When the surface reaction Cl2(ads) → 2 Cl(ads) on Si-terminated IrSi(011) (lattice constants b < a < c) is calculated with harmonic transition-state theory on r2SCAN+rVV10//rev-vdW-DF2 (remark: the same calculation in rev-vdW-DF2 missed its lab check on barriers; no saddle, as the path falls straight to the products; a reactant or product has no intact minimum), the log10 of the backward rate constant in site⁻¹ s⁻¹ at 300 °C and unit coverages is -18.3.
When the gas-phase dissociative ionization e⁻ + SeH(NCO) → Se(NCO) + H⁺ + 2 e⁻ is calculated with B2GP-PLYP-D3(BJ)//ωB97X-D3(BJ) (remark: not checked against measurements), the thermodynamic threshold energy at 0 K is 16.47 eV.
We ran HSE06 on r2SCAN geometries on an O atom (bonded to 3 In and 1 Zn at 1.95 to 2.43 Å) in amorphous phase of In-Ga-Zn-O with 10:1:1 cation stoichiometry (sample 3, generated by quenching, no defect introduced) (remark: such values missed their lab check; a learned potential made the glass) and found that its C_Q(¹⁷O) is 3.28 MHz.
When Er-doped polar orthorhombic ZrO2 (Pca2₁) with Er on 12.5% of cation sites and charge-compensating vacancies on 3.12% of O sites (zero stress, single Zr28Er4O62 SQS, single domain, axis 1 ∥ long axis, axis 3 ∥ P (fluorite reference)) is calculated with r2SCAN+rVV10 (remark: not checked against measurements; a more distorted form of the stress-free polar phase is lower), the stiffness tensor element c44 is 71 GPa, the stiffness tensor element c55 is 69 GPa and the stiffness tensor element c66 is 101 GPa.
We ran rev-vdW-DF2 on the dissociation of adsorbed HCl into adsorbed Cl and H on the Si-terminated (112) surface of tetragonal MoSi2 at an initial oxygen coverage of 14.5 atoms/nm² (slab area 1.24 × 10⁻¹⁴ cm² per cell) (remark: this method missed its lab check on clean surfaces' barriers; the surface itself rearranges; the layer has a lower arrangement that the search missed; the layer rearranges into a higher form than its reference, and a lower one may exist; may include a further rebuilding of the surface) and found that its ETS − EIS, with the adsorbed reactant as initial state is 0.62 eV.
We ran r2SCAN on r2SCAN+rVV10 geometries on a C atom (bonded to 3 H and N; one of 2 alike) of intact adsorbed 1,3-dimethylimidazol-2-ylidene on amorphous SiO2 with 4.1 OH per nm² (coverage 0.69 per nm²) (remark: one small patch, and a learned potential made the glass; the surface is metastable, as it has a lower form; at best metastable, as a reacted form is lower) and found that its ground-state Bader charge of C is 0.35 e, its Bader charge of C with the core hole (hole charge included) is -0.75 e, its Bader electron gain ΔN of the adsorbate in response to core ionization (overestimates the transferred charge) is 0.08 and its spread of initial-state C 1s binding-energy shifts over like sites (maximum minus minimum) is 0.18 eV.
When an In atom (bonded to 5 O at 2.09 to 2.34 Å) in amorphous phase of In-Ga-Zn-O with 3:1:2 cation stoichiometry (sample 5, generated by quenching, no defect introduced) is calculated with HSE06 on r2SCAN geometries (remark: such values missed their lab check, which had only other elements; a learned potential made the glass; the sign means little, as η is near 1), the quadrupole coupling constant C_Q of ¹¹⁵In is 180 MHz.
We ran r²SCAN on an O atom (bonded to 2 In and 1 Zn; 2.97 Å from the defect) at interstitial H (charge -1; as H on metal; nearest metals In at 1.9 Å, In at 2.0 Å, Zn at 2.5 Å, Ga at 2.7 Å and Zn at 3.1 Å) in amorphous phase of In-Ga-Zn-O with 2:2:1 cation stoichiometry (remark: not checked against measurements; a learned potential made the glass; usually not the lowest form at this charge; includes a lasting rearrangement of the glass; without the cell's charged background, about 0.2 eV higher per unit of positive charge; with the core hole its sign may differ) and found that its initial-state O 1s core-level shift (CLS) from the mean O binding energy in the defect-free film is -0.44 eV and its ΔEB(O 1s, initial state) with respect to the same site in the defect-free cell is -0.19 eV.
We ran HSE on (N2)_i in a-InGaO (In:Ga = 1:2) (relative to N2 gas with EF at the conduction band minimum, for a void-adjacent site whose q = 0 configuration is N2 bound end-on to In at 2.62 Å, distal N not metal-bound) (remark: a learned potential made the glass; not checked against measurements; without dispersion; one site in one model) and found that its formation energy of the defect in the 0 charge state is 2.11 eV.
When the elementary step *CH2 → *CH + *H on the Ni/Si-terminated (010) facet of NiSi in the cell setting with b < a < c is calculated with r2SCAN+rVV10//rev-vdW-DF2 (remark: not checked against measurements), the ΔrE for separately adsorbed species is 0.13 eV.
We ran r2SCAN ΔSCF on r2SCAN+rVV10 geometries on an I atom (in a molecule with no bond to the surface; accepting an H bond from N) of intact adsorbed SiH2I2 on Si3N4 (amorphous, 4.3 NH2 + 4.3 NH per nm²) (at a coverage of 0.86/nm²) (remark: not checked against measurements; one small patch, and a learned potential made the glass; the surface is metastable, as it has a lower form; partly dissociated, with a bond stretched by over 18%) and found that its EB(I 3d5/2) − EB(I 3d5/2, I bonded to Si in SiH2I2 gas) is -4.49 eV, its ΔBE_initial(I 3d5/2) vs. I bonded to Si in SiH2I2(g) is -3.16 eV and its final-state component ΔE_final of the I 3d5/2 shift from I bonded to Si in SiH2I2 gas is -1.33 eV.
We ran ωB97M-V/C-PCM//B3LYP-D4 on the cleavage of the Ge–Si bond by aqueous NH2O⁻ in the Ge(SiH3)(OH)2-SiH3 cluster model of SiGe (3 additional explicit water molecules, 1 M etchant, associative mechanism) (remark: this method missed its lab check; ωB97M-V's barriers for Ge and SiGe are far above those from measured etch rates) and found that its Gibbs free energy barrier at 25 °C (largest rise from the reactants or any preceding minimum) is 77.6 kJ/mol and its log10 k (Eyring, per bond, k in s⁻¹, 25 °C, 1 M etchant) is -0.8.